{"formula": "orthorhombic UFeS3", "sg": "Cmcm", "case": "+1.6% uniaxial strain along [001]", "xc": "DFT (PBEsol)", "average volume per atom [Å3/atom]": 15.9}